Simulation summary

crystal & space group & system & functional & remark & result \\
\hline
Ca4Mg & P-421c & (110) surface, 5.0 Å film & vdW-DF2 & doubtful & N(E) within ~0.2 eV of E$_{F}$ 1.207 states/eV per atom \\
gold bismuth telluride (AuBiTe) & - & (001) thin film, thickness: approx. 10 Å, indexing: ordered cell, substitution: In for outermost Bi & HISS & doubtful: so small a gap may close between the k-points & calculated band gap E$_{g}$ 0.05 eV \\
(10$\bar{1}$0) GaSiO$_{3}$ surface & P$\bar{3}$1m, #162 & film thickness 8.1 Å & HSE & - & electron affinity (EA) 3.63 eV \\
Ti2WCo3Al3 & Amm2 & - & r²SCAN & - & ΔE$_{f}$ -0.18 eV atom⁻¹ \\
Hf10PtSb5 & C2 & neutral H interstitial, 32-atom cell, from the pure elements & BLYP & doubtful: it includes the strain energy of another functional's geometry & formation enthalpy -0.57 eV \\
YbAuIn$_{2}$ intermetallic & Cmcm, #63 & (001) surface plane, film thickness 3.8 Å & r²SCAN & - & work function 3.95 eV \\
lanthanum indium telluride (La$_{4}$InTe$_{3}$) & I4/mmm, #139 & neutral In self-interstitial, calculated in a cell of 32 atoms & HSE & - & N(E) within ~0.4 eV of E$_{F}$ 0.385 states/eV per atom \\
yttrium cobalt silicide (YCo$_{2}$Si$_{2}$) & I4/mmm, #139 & (100) surface plane, film thickness 5.7 Å & vdW-DF3-opt2 & doubtful: it includes the strain energy of another functional's geometry & surface formation energy 2.41 J/m^2 \\
(100) Ba$_{2}$Sc$_{2}$Sb$_{2}$P surface & I4/mmm, #139 & film thickness 4.9 Å & HSE & doubtful: it includes the strain energy of another functional's geometry & surface formation energy 0.60 J/m^2 \\
MoCoNi & P3m1 & (11-20) surface, 6.5 Å film & TM & doubtful: it includes the strain energy of another functional's geometry & surface formation energy 2.71 J/m^2 \\
HfZrZn$_{4}$ intermetallic & F$\bar{4}$3m, #216 & neutral Zr-site vacancy, 24-atom supercell, elemental reference states & LAK & doubtful: it includes the strain energy of another functional's geometry & formation enthalpy 1.48 eV \\
zirconium niobium carbide (Zr$_{5}$NbC$_{6}$) & C2/m, #12 & (010) surface plane, film thickness 9.8 Å & HSE & doubtful: it includes the strain energy of another functional's geometry & surface formation energy 3.39 J/m^2 \\
Ta3MoS7Se & R3m & neutral Mo interstitial, 36-atom cell & OFR2 & doubtful: the cells may differ in a second way, such as a distortion that only some of them made, so their differences needn't come from the stated change & N(E) within ~0.4 eV of E$_{F}$ 0.590 states/eV per atom \\
Ag$_{3}$SbO$_{4}$ & P4$_{1}$22, #91 & - & HISS & - & electron effective mass 0.37 mₑ \\
Hf$_{5}$AlSn$_{2}$ intermetallic & C2/c, #15 & substitutional Ta impurity at the Hf site (15-fold site), 1-in-20 replacement & r²SCAN & - & substitution energy E$_{sub}$ 0.59 eV \\
SrRuNiSi2 & I-4m2 & Pd substituting for Ni, 1 in 5 & HSE & - & N(E) within ~0.4 eV of E$_{F}$ 0.268 states/eV per atom \\
Zr4C3P & R-3m & - & TASK & - & N(E) within ~0.2 eV of E$_{F}$ 0.135 states/eV per atom \\
(010) Ag$_{2}$CdSiSeTe$_{3}$ surface & Cm, #8 & film thickness 13.1 Å & r2SCAN+D3(BJ) & - & electron affinity (EA) 4.37 eV \\
Ga6P3As2Sb & Pm & neutral Ga vacancy (site 1 of 6), 24-atom cell, from the pure elements & PBEsol+D3 & doubtful: it includes the strain energy of another functional's geometry & formation enthalpy 3.66 eV \\
orthorhombic ZnSiN2 & Pna21 & As substituting for N (site 2 of 2), 1 in 16 & mBEEF & doubtful: it includes the strain energy of another functional's geometry & substitution energy E$_{sub}$ 4.05 eV \\
Sc6FeSe2 & P-62m & (10-10) surface, 12.7 Å film & HISS & doubtful: it includes the strain energy of another functional's geometry & surface formation energy 0.46 J/m^2 \\
Ba$_{2}$MgGa$_{4}$Al$_{3}$ intermetallic & P$\bar{4}$m2, #115 & neutral Mg on the Ba site, 30-atom supercell, elemental reference states & PET-MAD-S 1.6 (machine-learned potential) & - & formation enthalpy 2.67 eV \\
Sn$_{5}$S$_{8}$Se$_{2}$ & C2/m, #12 & - & r2SCAN+D3(BJ) & - & ΔE$_{f}$ -0.56 eV atom⁻¹ \\
La$_{3}$Au$_{2}$ intermetallic & Fmmm, #69 & - & r2SCAN+D3(BJ)-ATM & - & N(E) within ~0.4 eV of E$_{F}$ 0.957 states/eV per atom \\
SrCaNi3 & P3m1 & (11-20) surface, 4.0 Å film & PET-OMat-S (machine-learned potential) & - & surface formation energy 0.88 J/m^2 \\
ilmenite magnesium metatitanate & - & substitutional As impurity at the Ti site, 1-in-8 replacement & r²SCAN & - & net magnetic moment of the simulation cell (spin only) 1 μB; maximum local spin moment 0.262 μB \\
ScTiIr & P31m & Mn substituting for Ti, 1 in 9 & HSE & doubtful & substitution energy E$_{sub}$ 0.32 eV \\
sodium barium ruthenium oxide (NaBa$_{3}$RuO$_{6}$) & R$\bar{3}$c, #167 & substitutional K impurity at the Ba site, 1-in-12 replacement & r2SCAN+rVV10 & not the ground state & net magnetic moment of the simulation cell (spin only) 11 μB; maximum local spin moment 1.629 μB \\
hafnium tin platinum sulfide (HfSn$_{2}$Pt$_{2}$S$_{10}$) & P3m1, #156 & neutral Cu interstitial, calculated in a cell of 45 atoms & r2SCAN+rVV10 & - & calculated energy gap between occupied and unoccupied states 0.000 eV; calculated largest E$_{g}$ near the Fermi energy 0.344 eV \\
yttrium aluminum carbide (YAlC) & Cmcm, #63 & (110) surface plane, film thickness 9.7 Å & GGA-PBEsol & - & surface formation energy 2.21 J/m^2 \\
EuCdSn intermetallic & P6$_{3}$mc, #186 & (10$\bar{1}$0) surface plane, film thickness 8.5 Å & HISS & - & spin polarisation near the Fermi level 36.00 %; maximum local spin moment 7.086 μB \\
Si$_{2}$C (disilicon carbide) & P2/m, #10 & (110) surface plane, film thickness 7.7 Å & BLYP & - & N(E) within ~0.2 eV of E$_{F}$ 0.204 states/eV per atom \\